crystal & space group & system & theory & remark & result \\
\hline
cubic Si (elemental silicon) & Fd$\bar{3}$m & substitutional C on the Si site at the 30° Shockley partial dislocation, Burgers vector 1/6⟨112⟩, line along ⟨110⟩, glide plane (111), core structure: glide set, with its core atoms paired along the line, one defect per 15.4 Å of line & r2SCAN & this method missed its lab check & E$_{b}$ to the dislocation (E$_{b}$ > 0 attractive), E$_{F}$ − E$_{VBM}$ = 0.14 eV 0.64 eV; E$_{b}$ to the dislocation (E$_{b}$ > 0 attractive), E$_{F}$ − E$_{VBM}$ = 0.73 eV 0.64 eV \\
W & Im-3m & Ru on W's site at the 1/2⟨111⟩ screw dislocation, Burgers vector 1/2⟨111⟩, line along ⟨111⟩, one defect per 8.2 Å of line & PBEsol & the same calculation in r2SCAN missed its lab check & segregation energy to the dislocation, sign chosen so that positive means attraction 0.77 eV \\
cubic Au (gold) & Fm$\bar{3}$m & substitutional Mn on the Au site at the 1/2⟨110⟩ 60° dislocation, Burgers vector 1/2⟨110⟩, line along ⟨110⟩, glide plane (111), one defect per 8.7 Å of line & r2SCAN on PBEsol geometries & this method missed its lab check in other metals; only the best place tried, as it's hardly bound or is repelled & segregation energy to the dislocation, sign chosen so that positive means attraction 0.00 eV \\
Ge & Fd-3m & interstitial Cl at the 90° Shockley partial, Burgers vector 1/6⟨112⟩, line along ⟨110⟩, glide plane (111), core structure: glide set, with the double-period reconstruction, one defect per 16.1 Å of line & r2SCAN & this method missed its lab check in Si & E$_{b}$ to the dislocation (E$_{b}$ > 0 attractive), E$_{F}$ − E$_{VBM}$ = 0.02 eV 1.61 eV; E$_{b}$ to the dislocation (E$_{b}$ > 0 attractive), E$_{F}$ − E$_{VBM}$ = 0.24 eV 1.74 eV \\
cubic Mo (molybdenum) & Im$\bar{3}$m & Mg_Mo at the 1/2⟨111⟩ screw dislocation, Burgers vector 1/2⟨111⟩, line along ⟨111⟩, one defect per 8.1 Å of line & r2SCAN on PBEsol geometries & this method missed its lab check in other metals & segregation energy to the dislocation, sign chosen so that positive means attraction 0.44 eV \\
SiC & P63mc & C vacancy at the C core of the basal 30° Shockley partial, 4H polytype, Burgers vector 1/3⟨1-100⟩, line along ⟨11-20⟩, glide plane (0001), core structure: glide set, with its core atoms paired along the line, one defect per 12.3 Å of line & r2SCAN & this method missed its lab check in Si & E$_{b}$ to the dislocation (E$_{b}$ > 0 attractive), E$_{F}$ − E$_{VBM}$ = 0.44 eV 2.43 eV; E$_{b}$ to the dislocation (E$_{b}$ > 0 attractive), E$_{F}$ − E$_{VBM}$ = 1.85 eV 3.76 eV \\
C & Fd-3m & N on C's site at the 30° Shockley partial, Burgers vector 1/6⟨112⟩, line along ⟨110⟩, glide plane (111), core structure: glide set, with its core atoms paired along the line, one defect per 10.1 Å of line & HSE06 on r2SCAN geometries & the same calculation in r2SCAN missed its lab check in Si & E$_{b}$ to the dislocation (E$_{b}$ > 0 attractive), E$_{F}$ at midgap, q$_{core}$ = 0, q$_{bulk}$ = +1 2.11 eV; E$_{b}$ to the dislocation (q = +1, E$_{b}$ > 0 attractive) 0.51 eV; E$_{b}$ to the dislocation (q = 0, E$_{b}$ > 0 attractive) 2.90 eV; E$_{b}$ to the dislocation (q = -1, E$_{b}$ > 0 attractive) 4.06 eV \\
hexagonal GaN (gallium(III) nitride) & P6$_{3}$mc & Ge substituting for Ga at a mixed (a+c) threading dislocation, Burgers vector 1/3⟨11-23⟩, line along [0001], glide plane (1-100), lowest core structure found, one defect per 10.4 Å of line & r2SCAN & this method missed its lab check in Si; may not be converged with the cell's size; the clean core glided as it trapped holes & E$_{b}$ to the dislocation (E$_{b}$ > 0 attractive), E$_{F}$ − E$_{VBM}$ = 0.5 eV 0.69 eV; E$_{b}$ to the dislocation (E$_{b}$ > 0 attractive), E$_{F}$ − E$_{VBM}$ = 1.99 eV 0.89 eV \\
Rh & Fm-3m & V on Rh's site at the 1/2⟨110⟩ 60° dislocation, Burgers vector 1/2⟨110⟩, line along ⟨110⟩, glide plane (111), one defect per 8.0 Å of line & r2SCAN on PBEsol geometries & this method missed its lab check in other metals & segregation energy to the dislocation, sign chosen so that positive means attraction 0.15 eV \\
GaAs & F-43m & interstitial Ni at the As core of the 30° Shockley partial, Burgers vector 1/6⟨112⟩, line along ⟨110⟩, glide plane (111), core structure: glide set, with its core atoms paired along the line, one defect per 16.0 Å of line & r2SCAN & this method missed its lab check in Si; includes the potential of a charged line, which depends on the cell & E$_{b}$ to the dislocation (E$_{b}$ > 0 attractive), E$_{F}$ − E$_{VBM}$ = 0.1 eV 0.58 eV; E$_{b}$ to the dislocation (E$_{b}$ > 0 attractive), E$_{F}$ − E$_{VBM}$ = 0.65 eV 1.08 eV \\
hexagonal Ti (titanium) & P6$_{3}$/mmc & substitutional Al on the Ti site at a prismatic ⟨a⟩ edge dislocation, Burgers vector 1/3⟨11-20⟩, line along [0001], glide plane (1-100), one defect per 9.2 Å of line & RPBE on PBEsol geometries & the same calculation in r2SCAN missed its lab check in other metals & segregation energy to the dislocation, sign chosen so that positive means attraction 0.14 eV \\
cubic Ta (tantalum metal) & Im$\bar{3}$m & Ge_Ta at the 1/2⟨111⟩ screw dislocation, Burgers vector 1/2⟨111⟩, line along ⟨111⟩, one defect per 8.5 Å of line & r2SCAN on PBEsol geometries & this method missed its lab check & segregation energy to the dislocation, sign chosen so that positive means attraction 0.46 eV \\
hexagonal Ru (ruthenium metal) & P6$_{3}$/mmc & Ru vacancy at the core of a basal edge ⟨a⟩ dislocation, Burgers vector 1/3⟨11-20⟩, line along ⟨1-100⟩, glide plane (0001), one defect per 9.3 Å of line & PBEsol & the same calculation in r2SCAN missed its lab check in other metals & segregation energy to the dislocation, sign chosen so that positive means attraction 2.06 eV \\
cubic Al (aluminium) & Fm$\bar{3}$m & Al-site Au impurity at the edge dislocation (b = 1/2⟨110⟩), Burgers vector 1/2⟨110⟩, line along ⟨112⟩, glide plane (111), one defect per 9.8 Å of line & r2SCAN on PBEsol geometries & this method missed its lab check & segregation energy to the dislocation, sign chosen so that positive means attraction 0.14 eV \\
Nb & Im-3m & interstitial H at the 1/2⟨111⟩ screw dislocation, Burgers vector 1/2⟨111⟩, line along ⟨111⟩, one defect per 8.5 Å of line & r2SCAN on PBEsol geometries & this method missed its lab check in other metals & segregation energy to the dislocation, sign chosen so that positive means attraction 0.02 eV \\
cubic Ni (nickel) & Fm$\bar{3}$m & Ni-site Au impurity at the edge dislocation (b = 1/2⟨110⟩), Burgers vector 1/2⟨110⟩, line along ⟨112⟩, glide plane (111), one defect per 8.7 Å of line & RPBE & the same calculation in r2SCAN missed its lab check & segregation energy to the dislocation, sign chosen so that positive means attraction 0.44 eV \\
cubic GaP (gallium(III) phosphide) & F$\bar{4}$3m & Sn_Ga at the Ga core of the Lomer edge dislocation, Burgers vector 1/2⟨110⟩, line along ⟨110⟩, glide plane (001), core structure: 5/7 ring, one defect per 15.4 Å of line & r2SCAN & this method missed its lab check in Si; includes the potential of a charged line, which depends on the cell; the crystal between the cell's cores is strongly sheared & E$_{b}$ to the dislocation (E$_{b}$ > 0 attractive), E$_{F}$ − E$_{VBM}$ = 0.34 eV 0.93 eV; E$_{b}$ to the dislocation (E$_{b}$ > 0 attractive), E$_{F}$ − E$_{VBM}$ = 1.14 eV 0.93 eV \\
cubic Cu (copper) & Fm$\bar{3}$m & Cu-site Re impurity at the edge dislocation (b = 1/2⟨110⟩), Burgers vector 1/2⟨110⟩, line along ⟨112⟩, glide plane (111), one defect per 8.7 Å of line & RPBE on PBEsol geometries & the same calculation in r2SCAN missed its lab check & segregation energy to the dislocation, sign chosen so that positive means attraction 0.02 eV \\
cubic Ir (iridium) & Fm$\bar{3}$m & H interstitial at the 1/2⟨110⟩ edge dislocation, Burgers vector 1/2⟨110⟩, line along ⟨112⟩, glide plane (111), one defect per 9.4 Å of line & RPBE on PBEsol geometries & the same calculation in r2SCAN missed its lab check in other metals & segregation energy to the dislocation, sign chosen so that positive means attraction 0.62 eV \\